According to r²SCAN, cobalt on the ruthenium site (CoRu) (8-fold site) in Y3NbRu4 (P4/mmm, tetragonal) (site fraction 1/16) has a substitutional energy of 0.60 eV.
According to HSE, the (10-10) surface plane of Ba2MgF6 (P-3m1, trigonal) (film thickness 19.9 Å) has a CBM depth below vacuum of 0.53 eV.